Relaxed structures from a DFT study of Sn on Si's site at the C core of the basal 90° Shockley partial in SiC (P63mc)

They can include metastable forms and reference structures, such as a clean host or a free molecule. Learned potentials proposed many of the starting structures, and made any amorphous part.

The defect in the dipole's cell (C448Si447Sn), relaxed in r2SCAN:
896
Lattice="19.5304 -20.1947 -1.4829 17.7455 20.1947 1.5496 0 0 12.3107" pbc="T T T"
C 7.006 -2.987 -0.085
Si 5.33 -2.255 -0.104
C 19.103 -17.969 -0.036
Si 20.901 -17.345 -0.036
C 20.984 -15.451 -0.011
C 15.69 -15.425 -0.016
Si 17.463 -14.802 -0.01
Si 22.777 -14.826 -0.004
C 17.5 -12.908 0.012
C 22.815 -12.92 0.022
Si 15.737 -12.277 0.014
Si 21.042 -12.286 0.02
Si 26.387 -12.306 0.045
C 10.429 -10.419 0.025
C 15.737 -10.397 0.033
C 21.052 -10.391 0.04
Si 13.963 -9.78 0.033
Si 19.273 -9.76 0.041
Si 24.618 -9.744 0.049
C 8.647 -7.957 0.006
Si 10.419 -7.361 0.039
C 31.812 -5.313 0.026
Si 6.931 -4.86 -0.033
Si 28.179 -4.572 0.036
C 33.735 -2.81 -0.009
C 28.17 -2.599 0.001
Si 31.967 -2.148 -0.024
C 26.398 -10.39 0.051
C 13.942 -7.902 0.052
C 19.251 -7.864 0.06
C 24.615 -7.828 0.065
C 29.973 -7.819 0.051
Si 15.698 -7.263 0.059
Si 21.023 -7.231 0.066
Si 26.399 -7.174 0.066
C 10.41 -5.512 0.063
C 15.648 -5.381 0.083
C 20.97 -5.339 0.088
C 26.384 -5.253 0.081
Si 12.138 -4.823 0.084
Si 17.396 -4.73 0.09
Si 22.739 -4.692 0.095
C 12.082 -2.937 0.133
C 17.287 -2.838 0.113
C 22.623 -2.799 0.125
Si 10.308 -2.43 0.142
Si 15.494 -2.223 0.121
Si 20.797 -2.188 0.119
Si 26.226 -2.074 0.132
C 15.296 -0.335 0.136
C 20.583 -0.304 0.138
Si 18.779 0.322 0.127
Si 13.482 0.277 0.176
Si 24.05 0.369 0.196
C 9.83 -0.628 0.338
C 25.844 -0.22 0.301
C 8.281 -0.577 1.096
C 29.622 -0.194 1.302
C 4.433 -2.878 1.448
Si 7.879 -2.404 1.444
C 2.928 -0.319 1.411
Si 4.755 0.292 1.364
Si 31.412 0.387 1.423
C 4.938 2.184 1.43
Si 6.779 2.768 1.439
Si 18.245 -17.332 1.505
C 23.657 -15.47 1.531
C 18.329 -15.441 1.526
Si 14.834 -14.777 1.527
Si 20.111 -14.812 1.531
C 14.858 -12.895 1.549
Si 7.765 -7.356 1.539
C 7.776 -5.501 1.522
C 30.999 -2.757 1.529
Si 2.71 -2.214 1.45
Si 34.668 -2.184 1.524
Si 29.209 -2.049 1.499
C 34.879 -0.29 1.487
Si 36.682 0.334 1.499
C 31.587 2.275 1.497
Si 33.361 2.882 1.51
Si 28.168 3.02 1.525
C 6.821 4.68 1.495
C 28.18 4.868 1.54
Si 29.949 5.45 1.538
C 12.207 9.787 1.55
Si 10.43 10.446 1.543
C 15.799 12.313 1.529
C 21.097 12.281 1.534
Si 17.583 12.933 1.527
Si 22.869 12.883 1.536
Si 12.242 12.979 1.528
C 17.642 14.825 1.505
C 22.905 14.759 1.512
Si 14.098 15.488 1.502
Si 19.432 15.452 1.501
C 19.551 17.349 1.469
Si 17.808 17.996 1.469
C 20.152 -12.913 1.554
C 25.489 -12.941 1.577
Si 13.092 -12.273 1.551
Si 18.384 -12.283 1.555
Si 23.712 -12.293 1.567
C 13.088 -10.407 1.568
C 18.389 -10.395 1.575
C 23.725 -10.387 1.583
Si 11.313 -9.81 1.566
Si 16.614 -9.766 1.576
Si 21.942 -9.754 1.583
Si 27.29 -9.741 1.594
C 11.302 -7.948 1.578
C 16.589 -7.877 1.597
C 21.928 -7.85 1.602
C 27.296 -7.814 1.601
Si 13.054 -7.299 1.594
Si 18.353 -7.244 1.603
Si 23.707 -7.208 1.607
Si 29.079 -7.166 1.589
C 13.02 -5.425 1.621
C 18.297 -5.357 1.625
C 23.666 -5.309 1.628
C 29.092 -5.232 1.576
Si 9.538 -4.923 1.604
Si 14.762 -4.764 1.629
Si 20.056 -4.715 1.631
Si 30.924 -4.657 1.562
Si 25.446 -4.644 1.631
C 15.943 2.202 1.647
C 21.251 2.229 1.646
C 10.497 2.299 1.622
C 26.432 2.389 1.638
Si 12.32 2.829 1.634
Si 17.705 2.838 1.639
Si 22.989 2.876 1.645
C 12.254 4.716 1.6
C 17.617 4.727 1.61
C 22.922 4.759 1.61
Si 8.623 5.309 1.557
Si 14.033 5.354 1.601
Si 19.382 5.365 1.607
Si 24.665 5.429 1.596
C 8.635 7.235 1.553
C 13.999 7.256 1.577
C 19.34 7.258 1.583
C 24.643 7.299 1.578
C 29.955 7.319 1.559
Si 12.207 7.876 1.568
Si 17.56 7.881 1.578
Si 22.869 7.892 1.579
Si 28.18 7.919 1.563
C 17.55 9.772 1.557
C 22.855 9.763 1.563
Si 15.777 10.411 1.55
Si 21.088 10.395 1.556
Si 26.397 10.376 1.566
C 9.551 -3.09 1.673
C 14.676 -2.881 1.661
C 19.939 -2.822 1.655
C 25.353 -2.745 1.668
Si 12.903 -2.291 1.678
Si 18.133 -2.203 1.655
Si 23.489 -2.156 1.669
C 12.787 -0.431 1.746
C 17.935 -0.317 1.669
C 23.223 -0.279 1.721
Si 16.127 0.308 1.679
Si 21.423 0.338 1.682
Si 26.625 0.544 1.883
Sn 10.745 0.218 1.966
Si 7.482 0.196 2.768
Si 28.834 0.548 2.805
C 5.612 -0.363 2.877
C 19.103 -17.97 3.041
Si 20.901 -17.345 3.041
Si 6.928 -4.864 3.046
C 7.001 -2.992 2.997
Si 5.326 -2.259 2.976
C 32.237 -0.262 2.976
Si 2.071 0.321 2.958
Si 34.036 0.35 3.02
C 7.689 2.105 2.973
C 2.241 2.213 2.981
C 34.206 2.24 3.047
C 29.01 2.395 3.042
Si 4.056 2.826 2.977
Si 30.768 2.943 3.043
Si 5.93 5.336 3.035
C 14.975 14.843 3.044
C 20.286 14.806 3.044
Si 22.067 15.419 3.041
Si 16.777 15.466 3.04
C 16.893 17.364 3.014
C 20.984 -15.451 3.066
C 15.69 -15.425 3.062
Si 17.463 -14.802 3.068
Si 22.776 -14.826 3.073
C 17.5 -12.908 3.09
C 22.815 -12.92 3.1
Si 15.737 -12.277 3.091
Si 21.042 -12.286 3.098
Si 26.386 -12.306 3.124
C 10.429 -10.419 3.102
C 15.737 -10.398 3.111
C 21.052 -10.391 3.118
C 26.398 -10.39 3.129
Si 13.963 -9.78 3.111
Si 19.273 -9.76 3.119
Si 24.618 -9.744 3.127
C 8.646 -7.957 3.084
C 13.942 -7.902 3.13
C 19.251 -7.864 3.139
C 24.615 -7.828 3.143
C 29.973 -7.819 3.129
Si 10.419 -7.362 3.116
Si 15.698 -7.263 3.14
Si 21.023 -7.231 3.144
Si 26.399 -7.174 3.144
C 10.408 -5.513 3.143
C 31.812 -5.313 3.104
Si 28.179 -4.572 3.113
C 33.735 -2.81 3.069
C 28.17 -2.599 3.078
Si 31.967 -2.148 3.054
Si 9.532 2.756 3.143
C 9.519 4.671 3.128
C 14.939 4.716 3.147
C 25.547 4.83 3.136
C 30.813 4.816 3.071
Si 11.323 5.318 3.132
Si 16.713 5.356 3.145
Si 22.032 5.38 3.145
Si 27.301 5.465 3.09
C 11.311 7.236 3.11
C 16.673 7.255 3.12
C 21.996 7.266 3.122
C 27.295 7.324 3.1
Si 9.529 7.877 3.095
Si 14.888 7.881 3.115
Si 20.22 7.883 3.119
Si 25.52 7.909 3.113
C 9.537 9.798 3.083
C 14.883 9.779 3.094
C 20.206 9.766 3.098
C 25.51 9.769 3.106
Si 13.106 10.423 3.087
Si 18.438 10.404 3.092
Si 23.737 10.382 3.099
C 13.126 12.334 3.069
C 18.456 12.3 3.07
C 23.737 12.255 3.08
Si 14.92 12.947 3.065
Si 20.232 12.917 3.068
C 15.648 -5.381 3.166
C 20.97 -5.339 3.166
C 26.384 -5.253 3.158
Si 12.134 -4.821 3.164
Si 17.396 -4.73 3.17
Si 22.739 -4.692 3.173
C 12.073 -2.928 3.21
C 17.287 -2.838 3.195
C 22.624 -2.799 3.203
Si 15.495 -2.223 3.204
Si 20.797 -2.188 3.198
Si 26.226 -2.074 3.21
C 15.302 -0.334 3.242
C 20.583 -0.304 3.217
Si 18.779 0.322 3.208
C 13.245 2.173 3.188
C 18.608 2.215 3.183
C 23.869 2.259 3.191
Si 15.024 2.822 3.18
Si 20.36 2.851 3.18
Si 25.571 2.969 3.175
C 20.277 4.737 3.151
Si 10.292 -2.445 3.271
Si 13.491 0.276 3.279
Si 24.05 0.369 3.273
C 25.844 -0.22 3.379
C 9.8 -0.659 3.707
C 8.263 -0.589 4.222
C 29.622 -0.194 4.379
Si 4.754 0.29 4.446
C 4.431 -2.88 4.527
Si 7.86 -2.422 4.54
Si 2.708 -2.215 4.529
C 2.927 -0.319 4.489
Si 31.412 0.387 4.501
C 4.937 2.183 4.508
Si 6.777 2.768 4.52
C 19.551 17.348 4.546
Si 17.809 17.996 4.547
C 18.005 19.892 4.52
Si 18.245 -17.333 4.582
C 23.656 -15.47 4.609
C 18.329 -15.441 4.603
Si 14.834 -14.777 4.605
Si 20.11 -14.812 4.608
C 14.858 -12.895 4.627
C 20.151 -12.913 4.632
Si 13.092 -12.274 4.628
Si 18.383 -12.283 4.633
Si 23.712 -12.293 4.645
C 13.088 -10.408 4.646
Si 11.313 -9.81 4.644
Si 7.761 -7.362 4.617
C 7.768 -5.51 4.603
Si 30.924 -4.657 4.64
C 30.999 -2.757 4.606
Si 34.668 -2.184 4.601
Si 29.209 -2.049 4.577
C 34.879 -0.291 4.564
Si 36.682 0.334 4.576
C 31.587 2.275 4.574
Si 33.361 2.882 4.588
Si 28.168 3.02 4.602
C 6.819 4.68 4.573
C 28.18 4.868 4.618
Si 8.62 5.31 4.645
Si 29.949 5.45 4.616
C 8.633 7.236 4.636
C 29.955 7.319 4.636
Si 12.205 7.873 4.647
Si 28.18 7.919 4.64
C 12.207 9.785 4.628
C 17.55 9.772 4.635
C 22.855 9.763 4.64
Si 10.43 10.445 4.621
Si 15.777 10.411 4.629
Si 21.087 10.394 4.634
Si 26.397 10.375 4.644
C 15.799 12.312 4.608
C 21.096 12.28 4.612
Si 17.583 12.933 4.605
Si 22.868 12.882 4.613
Si 12.242 12.979 4.606
C 17.642 14.825 4.583
C 22.902 14.757 4.59
Si 14.098 15.488 4.58
Si 19.433 15.451 4.578
C 25.487 -12.942 4.655
C 18.389 -10.395 4.653
C 23.725 -10.387 4.661
Si 16.614 -9.766 4.654
Si 21.942 -9.754 4.661
Si 27.291 -9.742 4.672
C 11.302 -7.949 4.655
C 16.59 -7.877 4.675
C 21.928 -7.85 4.68
C 27.296 -7.814 4.679
Si 13.053 -7.299 4.67
Si 18.353 -7.244 4.681
Si 23.707 -7.208 4.685
Si 29.079 -7.166 4.667
C 13.017 -5.424 4.697
C 18.297 -5.356 4.704
C 23.666 -5.309 4.705
C 29.092 -5.232 4.654
Si 9.531 -4.943 4.691
Si 14.752 -4.754 4.706
Si 20.056 -4.714 4.71
Si 25.446 -4.644 4.708
C 14.651 -2.86 4.737
C 19.939 -2.822 4.734
C 25.353 -2.745 4.746
Si 18.133 -2.202 4.735
Si 23.489 -2.156 4.747
C 10.509 2.09 4.72
C 15.942 2.204 4.727
C 21.251 2.229 4.724
C 26.432 2.389 4.716
Si 12.305 2.772 4.719
Si 17.705 2.839 4.717
Si 22.989 2.876 4.723
C 12.237 4.678 4.677
C 17.617 4.728 4.689
C 22.922 4.76 4.688
Si 14.022 5.336 4.679
Si 19.382 5.365 4.685
Si 24.665 5.429 4.674
C 13.992 7.244 4.655
C 19.34 7.258 4.661
C 24.643 7.298 4.655
Si 17.56 7.881 4.656
Si 22.869 7.892 4.657
C 9.528 -3.125 4.771
Si 12.865 -2.26 4.757
C 12.581 -0.373 4.828
C 17.938 -0.316 4.753
C 23.223 -0.279 4.799
Si 16.131 0.31 4.768
Si 21.424 0.338 4.76
Si 10.697 0.184 5.021
Si 26.626 0.544 4.96
Si 7.472 0.194 5.841
Si 28.834 0.549 5.883
C 5.606 -0.365 5.96
Si 2.069 0.321 6.036
C 7.681 2.101 6.049
C 19.103 -17.97 6.119
Si 20.9 -17.345 6.119
C 20.983 -15.451 6.144
C 15.69 -15.425 6.14
Si 17.463 -14.802 6.146
Si 6.926 -4.866 6.129
C 6.991 -2.996 6.087
C 33.735 -2.81 6.146
Si 5.32 -2.26 6.059
Si 31.967 -2.148 6.131
C 32.237 -0.262 6.053
Si 34.036 0.35 6.098
C 2.24 2.213 6.059
C 34.206 2.24 6.124
C 29.01 2.394 6.119
Si 4.054 2.826 6.054
Si 30.768 2.943 6.121
C 30.813 4.816 6.149
Si 5.928 5.335 6.112
C 13.126 12.333 6.147
C 18.456 12.299 6.147
Si 14.919 12.947 6.143
Si 20.232 12.916 6.146
C 14.975 14.843 6.122
C 20.285 14.805 6.123
Si 22.066 15.417 6.12
Si 16.777 15.466 6.117
C 16.893 17.364 6.091
Si 22.775 -14.826 6.151
C 17.5 -12.908 6.168
C 22.814 -12.92 6.177
Si 15.737 -12.277 6.169
Si 21.041 -12.286 6.176
Si 26.388 -12.31 6.2
C 10.429 -10.42 6.18
C 15.736 -10.398 6.189
C 21.052 -10.391 6.195
C 26.399 -10.392 6.207
Si 13.963 -9.78 6.189
Si 19.273 -9.76 6.196
Si 24.619 -9.745 6.204
C 8.646 -7.959 6.162
C 13.941 -7.901 6.207
C 19.251 -7.864 6.216
C 24.616 -7.828 6.22
C 29.973 -7.819 6.206
Si 10.421 -7.367 6.196
Si 15.697 -7.26 6.216
Si 21.023 -7.231 6.222
Si 26.399 -7.174 6.221
C 10.412 -5.521 6.223
C 15.644 -5.375 6.241
C 20.97 -5.339 6.244
C 26.384 -5.254 6.236
C 31.812 -5.313 6.182
Si 12.135 -4.821 6.24
Si 17.393 -4.728 6.246
Si 28.179 -4.572 6.191
C 28.17 -2.599 6.156
Si 9.54 2.696 6.215
C 9.525 4.632 6.194
C 14.936 4.712 6.224
C 20.277 4.737 6.229
C 25.547 4.83 6.213
Si 11.32 5.301 6.208
Si 16.711 5.355 6.222
Si 22.032 5.38 6.223
Si 27.302 5.465 6.168
C 11.31 7.226 6.186
C 16.672 7.253 6.198
C 21.996 7.266 6.2
C 27.295 7.324 6.177
Si 9.53 7.875 6.173
Si 14.885 7.876 6.191
Si 20.22 7.882 6.196
Si 25.52 7.909 6.19
C 9.538 9.796 6.161
C 14.882 9.775 6.17
C 20.206 9.766 6.176
C 25.51 9.769 6.184
Si 13.105 10.421 6.164
Si 18.438 10.404 6.17
Si 23.735 10.38 6.177
C 23.734 12.251 6.158
Si 22.739 -4.692 6.251
C 12.076 -2.933 6.286
C 17.279 -2.835 6.27
C 22.624 -2.799 6.281
Si 10.307 -2.415 6.318
Si 15.482 -2.219 6.279
Si 20.797 -2.187 6.276
Si 26.227 -2.074 6.287
C 15.26 -0.333 6.306
C 20.585 -0.304 6.296
Si 13.431 0.281 6.348
Si 18.781 0.323 6.288
C 13.246 2.173 6.273
C 18.609 2.216 6.261
C 23.869 2.259 6.268
Si 15.022 2.82 6.259
Si 20.36 2.851 6.258
Si 25.572 2.969 6.253
Si 24.051 0.369 6.351
C 25.845 -0.22 6.456
C 9.881 -0.578 6.639
C 8.295 -0.564 7.27
C 29.622 -0.194 7.457
Si 4.75 0.291 7.523
C 4.427 -2.88 7.608
Si 7.881 -2.401 7.605
Si 2.706 -2.215 7.608
C 2.924 -0.319 7.567
C 34.879 -0.291 7.642
Si 31.412 0.387 7.579
C 4.935 2.183 7.585
Si 6.775 2.768 7.595
C 6.819 4.679 7.649
C 19.55 17.348 7.625
Si 17.808 17.996 7.624
C 18.004 19.892 7.597
Si 18.245 -17.333 7.66
C 23.656 -15.47 7.686
C 18.329 -15.441 7.681
Si 14.834 -14.778 7.682
Si 20.11 -14.812 7.686
C 14.858 -12.895 7.704
C 20.151 -12.913 7.71
C 25.487 -12.941 7.731
Si 13.093 -12.274 7.706
Si 18.383 -12.283 7.711
Si 23.712 -12.293 7.722
C 13.089 -10.408 7.723
C 18.389 -10.394 7.73
C 23.725 -10.387 7.739
Si 11.314 -9.812 7.722
Si 16.614 -9.765 7.731
Si 21.942 -9.754 7.738
Si 27.291 -9.742 7.749
C 11.304 -7.953 7.734
Si 7.765 -7.358 7.695
Si 13.053 -7.3 7.748
Si 29.079 -7.166 7.744
C 7.776 -5.504 7.68
C 29.092 -5.232 7.732
Si 30.924 -4.657 7.718
C 30.999 -2.757 7.684
Si 34.668 -2.184 7.679
Si 29.209 -2.049 7.655
Si 36.682 0.334 7.654
C 31.587 2.275 7.652
Si 33.361 2.882 7.665
Si 28.168 3.02 7.68
C 28.18 4.868 7.696
Si 8.625 5.292 7.715
Si 29.949 5.45 7.693
C 8.636 7.225 7.709
C 13.992 7.242 7.733
C 19.34 7.257 7.738
C 24.643 7.298 7.733
C 29.955 7.318 7.714
Si 12.204 7.869 7.723
Si 17.559 7.88 7.733
Si 22.869 7.891 7.735
Si 28.18 7.918 7.718
C 12.207 9.783 7.705
C 17.55 9.771 7.712
C 22.855 9.762 7.719
Si 10.43 10.446 7.698
Si 15.776 10.41 7.706
Si 21.087 10.394 7.712
Si 26.397 10.374 7.722
C 15.799 12.311 7.685
C 21.096 12.28 7.69
Si 17.583 12.932 7.682
Si 22.867 12.881 7.692
Si 12.242 12.979 7.683
C 17.642 14.825 7.66
C 22.9 14.756 7.669
Si 14.098 15.488 7.657
Si 19.432 15.451 7.656
C 16.589 -7.876 7.752
C 21.929 -7.85 7.757
C 27.296 -7.814 7.756
Si 18.352 -7.243 7.758
Si 23.707 -7.208 7.762
C 13.018 -5.425 7.774
C 18.296 -5.355 7.781
C 23.666 -5.309 7.783
Si 9.539 -4.927 7.76
Si 14.751 -4.753 7.784
Si 20.055 -4.714 7.787
Si 25.446 -4.644 7.786
C 9.55 -3.097 7.827
C 14.65 -2.859 7.815
C 19.936 -2.821 7.811
C 25.353 -2.745 7.824
Si 12.865 -2.261 7.835
Si 18.128 -2.202 7.81
Si 23.49 -2.156 7.824
C 17.925 -0.316 7.824
Si 16.11 0.309 7.836
Si 21.426 0.338 7.837
C 10.51 2.087 7.803
C 15.94 2.203 7.803
C 21.252 2.229 7.801
C 26.432 2.389 7.793
Si 12.304 2.772 7.8
Si 17.704 2.838 7.794
Si 22.99 2.876 7.801
C 12.237 4.675 7.757
C 17.616 4.727 7.766
C 22.923 4.76 7.766
Si 14.021 5.334 7.757
Si 19.381 5.365 7.762
Si 24.665 5.429 7.751
C 12.579 -0.376 7.915
C 23.225 -0.279 7.876
Si 26.626 0.544 8.038
Si 10.704 0.185 8.059
Si 7.484 0.203 8.904
C 5.611 -0.362 9.032
Si 28.834 0.549 8.961
Si 5.327 -2.257 9.132
C 32.237 -0.262 9.131
Si 2.068 0.321 9.114
C 7.682 2.105 9.124
C 2.239 2.213 9.136
Si 4.053 2.827 9.131
C 19.103 -17.969 9.197
Si 20.901 -17.345 9.197
C 20.984 -15.451 9.222
C 15.69 -15.425 9.217
Si 17.463 -14.802 9.223
Si 22.776 -14.826 9.229
C 17.5 -12.908 9.245
Si 15.737 -12.277 9.247
C 8.647 -7.958 9.24
Si 6.93 -4.86 9.203
C 7.003 -2.987 9.154
C 33.735 -2.81 9.224
C 28.17 -2.599 9.234
Si 31.967 -2.148 9.209
Si 34.035 0.35 9.176
C 34.206 2.24 9.202
C 29.01 2.394 9.197
Si 30.768 2.943 9.199
C 30.813 4.816 9.227
Si 5.928 5.336 9.188
Si 27.302 5.465 9.246
Si 9.53 7.875 9.247
C 9.537 9.796 9.237
C 14.882 9.775 9.248
Si 13.105 10.421 9.241
Si 18.438 10.404 9.247
C 13.126 12.333 9.224
C 18.455 12.299 9.225
C 23.737 12.254 9.235
Si 14.919 12.947 9.22
Si 20.231 12.916 9.224
C 14.974 14.843 9.2
C 20.284 14.805 9.201
Si 22.064 15.418 9.199
Si 16.777 15.466 9.195
C 16.893 17.364 9.169
C 22.815 -12.92 9.255
Si 21.042 -12.286 9.253
Si 26.387 -12.306 9.277
C 10.429 -10.42 9.258
C 15.736 -10.398 9.266
C 21.052 -10.391 9.273
C 26.398 -10.39 9.284
Si 13.963 -9.781 9.266
Si 19.273 -9.76 9.274
Si 24.618 -9.744 9.282
C 13.942 -7.902 9.285
C 19.251 -7.864 9.293
C 24.615 -7.828 9.298
C 29.973 -7.819 9.284
Si 10.421 -7.365 9.271
Si 15.697 -7.26 9.293
Si 21.023 -7.231 9.299
Si 26.399 -7.174 9.299
C 10.413 -5.518 9.294
C 15.645 -5.376 9.318
C 20.97 -5.339 9.321
C 26.384 -5.253 9.313
C 31.812 -5.313 9.259
Si 12.137 -4.822 9.318
Si 17.393 -4.728 9.324
Si 22.739 -4.692 9.328
Si 28.179 -4.572 9.269
C 17.279 -2.835 9.347
C 18.609 2.215 9.337
C 23.869 2.259 9.346
Si 9.541 2.697 9.291
Si 15.022 2.82 9.337
Si 20.36 2.851 9.335
Si 25.572 2.969 9.33
C 9.526 4.633 9.271
C 14.937 4.712 9.302
C 20.277 4.737 9.306
C 25.547 4.83 9.291
Si 11.32 5.302 9.286
Si 16.711 5.355 9.299
Si 22.032 5.38 9.3
C 11.31 7.226 9.264
C 16.672 7.253 9.275
C 21.996 7.266 9.277
C 27.295 7.324 9.255
Si 14.885 7.876 9.269
Si 20.22 7.882 9.274
Si 25.52 7.909 9.268
C 20.206 9.766 9.254
C 25.51 9.769 9.262
Si 23.737 10.381 9.255
C 12.081 -2.935 9.365
C 22.623 -2.799 9.358
Si 10.315 -2.414 9.389
Si 15.482 -2.219 9.357
Si 20.797 -2.187 9.351
Si 26.227 -2.074 9.365
C 15.26 -0.333 9.383
C 20.584 -0.304 9.37
Si 13.429 0.28 9.429
Si 18.78 0.323 9.359
Si 24.051 0.369 9.429
C 13.247 2.173 9.351
C 25.845 -0.22 9.534
C 9.89 -0.578 9.675
C 8.297 -0.564 10.33
C 29.622 -0.194 10.535
C 2.925 -0.318 10.643
Si 4.752 0.293 10.597
Si 18.245 -17.332 10.738
C 4.432 -2.878 10.682
Si 7.888 -2.399 10.675
Si 2.709 -2.214 10.684
Si 29.209 -2.049 10.732
C 34.879 -0.291 10.72
Si 36.682 0.334 10.732
Si 31.412 0.387 10.656
C 4.936 2.185 10.662
C 31.587 2.275 10.73
Si 6.775 2.771 10.67
Si 33.361 2.882 10.743
C 6.819 4.682 10.725
C 17.642 14.825 10.738
C 22.904 14.759 10.745
Si 14.098 15.488 10.735
Si 19.431 15.451 10.734
C 19.549 17.348 10.703
Si 17.807 17.996 10.703
C 18.003 19.892 10.675
C 23.657 -15.47 10.764
C 18.329 -15.441 10.759
Si 14.834 -14.777 10.76
Si 20.111 -14.812 10.764
C 14.858 -12.895 10.782
C 20.152 -12.913 10.788
C 25.489 -12.941 10.809
Si 13.092 -12.273 10.784
Si 18.384 -12.283 10.788
Si 23.712 -12.293 10.8
C 13.089 -10.407 10.801
C 18.389 -10.395 10.808
C 23.725 -10.387 10.816
Si 11.313 -9.81 10.8
Si 16.614 -9.766 10.809
Si 21.942 -9.754 10.816
Si 27.29 -9.741 10.827
C 11.302 -7.949 10.811
C 16.589 -7.877 10.828
C 21.928 -7.85 10.835
C 27.296 -7.814 10.834
Si 7.764 -7.358 10.772
Si 13.054 -7.3 10.826
Si 18.353 -7.244 10.835
Si 23.707 -7.208 10.84
Si 29.079 -7.166 10.822
C 7.775 -5.505 10.754
C 29.092 -5.232 10.809
Si 9.539 -4.932 10.83
Si 30.924 -4.657 10.795
C 30.999 -2.757 10.762
Si 34.668 -2.184 10.757
Si 28.168 3.02 10.758
C 12.237 4.678 10.835
C 17.618 4.727 10.843
C 22.922 4.76 10.844
C 28.18 4.868 10.773
Si 8.622 5.309 10.784
Si 14.022 5.336 10.835
Si 19.382 5.365 10.84
Si 24.665 5.429 10.829
Si 29.949 5.45 10.771
C 8.634 7.235 10.782
C 13.993 7.245 10.811
C 19.34 7.258 10.816
C 24.643 7.298 10.811
C 29.955 7.318 10.792
Si 12.205 7.873 10.8
Si 17.56 7.881 10.811
Si 22.869 7.892 10.812
Si 28.18 7.918 10.796
C 12.207 9.785 10.782
C 17.55 9.772 10.789
C 22.855 9.763 10.796
Si 10.43 10.446 10.775
Si 15.777 10.411 10.782
Si 21.088 10.395 10.789
Si 26.397 10.375 10.799
C 15.799 12.312 10.762
C 21.097 12.281 10.767
Si 17.583 12.932 10.76
Si 22.869 12.883 10.769
Si 12.242 12.979 10.76
C 13.019 -5.427 10.852
C 18.297 -5.356 10.857
C 23.666 -5.309 10.86
Si 14.752 -4.754 10.862
Si 20.056 -4.714 10.864
Si 25.446 -4.644 10.864
C 9.552 -3.11 10.889
C 14.653 -2.861 10.894
C 19.939 -2.822 10.887
C 25.353 -2.745 10.901
Si 12.867 -2.261 10.915
Si 18.132 -2.202 10.886
Si 23.489 -2.157 10.902
C 17.936 -0.316 10.896
Si 16.129 0.309 10.905
Si 21.424 0.338 10.914
C 10.506 2.092 10.879
C 15.943 2.203 10.879
C 21.252 2.229 10.879
C 26.432 2.389 10.871
Si 12.304 2.772 10.877
Si 17.705 2.839 10.871
Si 22.989 2.876 10.878
C 12.579 -0.375 10.998
C 23.223 -0.279 10.953
Si 10.686 0.183 11.113
Si 26.626 0.544 11.116
Si 7.483 0.207 11.978
Si 28.834 0.549 12.039
C 5.61 -0.359 12.106
C 32.237 -0.262 12.209
Si 2.07 0.321 12.191
C 7.686 2.112 12.2
C 2.241 2.213 12.214
Si 4.055 2.827 12.209
C 16.893 17.364 12.247
Si 34.035 0.35 12.254
C 34.206 2.24 12.28
C 29.01 2.395 12.275
Si 9.535 2.749 12.348
Si 30.768 2.943 12.277
C 9.521 4.667 12.335
C 30.813 4.816 12.304
Si 5.93 5.336 12.267
Si 27.301 5.465 12.324
C 11.312 7.236 12.34
C 27.295 7.324 12.333
Si 9.53 7.878 12.324
Si 14.888 7.881 12.345
Si 25.52 7.909 12.346
C 9.537 9.798 12.315
C 14.883 9.779 12.324
C 20.207 9.766 12.331
C 25.51 9.769 12.34
Si 13.106 10.423 12.318
Si 18.438 10.404 12.325
Si 23.736 10.382 12.332
C 13.126 12.334 12.302
C 18.456 12.3 12.303
C 23.737 12.254 12.313
Si 14.919 12.947 12.298
Si 20.232 12.917 12.301
C 14.974 14.843 12.277
C 20.286 14.806 12.278
Si 22.067 15.419 12.275
Si 16.777 15.466 12.273
C 13.249 2.175 12.429
C 18.609 2.215 12.415
C 23.869 2.259 12.424
Si 15.025 2.823 12.414
Si 20.36 2.851 12.412
Si 25.571 2.969 12.408
C 14.94 4.716 12.38
C 20.277 4.737 12.384
C 25.547 4.83 12.369
Si 11.323 5.318 12.359
Si 16.714 5.356 12.376
Si 22.032 5.38 12.378
C 16.673 7.255 12.352
C 21.996 7.266 12.355
Si 20.22 7.883 12.352
C 18.005 19.892 13.753
